Simulation summary

r2SCAN with spin–orbit coupling predicts that C16H20N2 in P2_1/c, #14 has a band gap Eg including spin-orbit coupling (r2SCAN) of 3.02 eV.